First-principles data

an O vacancy with added F near the interface of amorphous HfO2 on amorphous InGaZnO4, 1.9 Å into the amorphous HfO2 from interface 1 by r2SCAN (remark: one site in one model; includes a wider rearrangement of the stack; a lower state of another sort isn't counted; a lower structure may be missing; not checked against measurements) -> binding energy relative to interstitial F 5.5 Å into amorphous HfO2, bound positive, Fermi level at the amorphous InGaZnO4 valence band edge 0.91 eV, fluorine binding energy with respect to interstitial F 5.5 Å into amorphous HfO2 (positive = bound), Fermi level in the middle of the amorphous InGaZnO4 band gap 0.91 eV